First-principles data

PdCu8 (I4/mmm), (100) surface, 15.3 Å film | HSE06 | calculated band gap 0.00 eV
monoclinic Ba₅SeS₃Te (Cm) | PET-OMAD-S (machine-learned potential) | volume 34.6 Å³ per atom
monoclinic Zn₅Au₂Ir (C2/m), neutral iridium antisite on the zinc site (next to 4 Au, 2 Ir and 6 Zn), 32-atom cell | HSE06 | density of states within about 0.4 eV of the Fermi level 0.249 states/eV per atom
monoclinic CuIrCa₄ (C2/c), (001) slab, 5.3 Å film | vdW-DF3-opt1 | work function 2.68 eV
rhombohedral RhCoCa₃O₆ (R3̄c), antimony substitutional on rhodium, 1 in 4 | r2SCAN | lattice constant a 9.167 Å | lattice constant c 10.86 Å | mean distance from the doped site to its 6 nearest neighbours 1.971 Å | change in volume per atom 2.041 %
AcSCl (F-43m), (110) surface, 7.4 Å film | HISS | ionization energy 5.68 eV
rhombohedral NiSrSi₂ (R3m), neutral native silicon interstitial, 32-atom cell, from the pure elements | HSE06 (remark: doubtful: it includes the strain energy of another functional's geometry) | formation energy 1.80 eV
tetragonal AgLi₂AsS₄ (I4̄2m) | r2SCAN | volume 20.8 Å³ per atom
cubic AlPt₇ (Fm3̄m), neutral platinum vacancy (next to 12 Pt), 32-atom cell | r2SCAN | density of states within about 0.4 eV of the Fermi level 0.987 states/eV per atom
monoclinic Zn₂Sr₄SbP₃ (Cm) | HSE06 | volume 26.9 Å³ per atom
LiHAlPO5 (P-1), Ge substituting for P, 1 in 4 | DD-RSH-CAM | calculated gap between filled and empty levels 5.951 eV | net spin moment of the cell 1 μB | largest spin moment on one atom 0.842 μB
double perovskite barium holmium niobate, (110) slab, 8.9 Å film | PBEsol | mean distance to the nearest neighbour 2.140 Å | distance between the film's outermost nuclei 8.432 Å | shortest distance between two atoms 1.837 Å
rhombohedral ordered W₁.₅Mo₁.₅Al (R32), (101̄0) slab, 6.0 Å film | HSE06 | density of states within about 0.2 eV of the Fermi level 0.620 states/eV per atom
cubic Al₃MgPd₄ (Im3̄m) | PET-OMAD-S (machine-learned potential) | transverse speed of sound in a polycrystal 2.550 km/s | elastic Debye temperature 350.9 K
trigonal TiTa₂Ba₃O₉ (P3̄m1), neutral tantalum vacancy, 45-atom cell, from the pure elements | PBEsol | formation energy 2.09 eV
tetragonal Co₂FeScC (P4/mmm) | PBEsol+DMFT | largest lasting moment of a d shell in the paramagnet 0.507 μB | largest instantaneous moment of a d shell 1.762 μB
hexagonal Y₃Li (P6₃/mmc) | PBEsol | formation energy 0.19 eV per atom
Pt2ZnGa2, (100) film, about 14 Å thick (on the ordered crystal's own axes), with Al for the outermost Ga | r2SCAN | density of states within about 0.2 eV of the Fermi level 0.291 states/eV per atom
orthorhombic W₃GeSi₅ (Fmm2), neutral germanium antisite on the tungsten site (next to 3 Ge and 7 Si), 27-atom cell, from the pure elements | r2SCAN | formation energy 5.33 eV
full-Heusler PbPd₂Sc, (110) slab, 9.3 Å film | r²SCAN+rVV10 | calculated band gap 0.00 eV
monoclinic CrAgSrTe₃ (P2₁/m) | PET-OMat-S (machine-learned potential) | lowest optical phonon at the zone centre (negative if imaginary) 29.66 cm⁻¹
chalcopyrite silver indium telluride | HSE06 | calculated widest gap near the Fermi level 0.981 eV | calculated gap between filled and empty levels 0.981 eV; vs measured: band gap 0.99 eV (300 K, indirect, absorption)
orthorhombic SnNi₂As (Pmmn), (001) slab, 19.5 Å film | r2SCAN | calculated band gap 0.00 eV
cubic Ru₄NdSb₁₂ (Im3̄) | N12 | density of states within about 0.4 eV of the Fermi level 0.721 states/eV per atom | spin polarisation near the Fermi level 21.69 % | largest spin moment on one atom 3.271 μB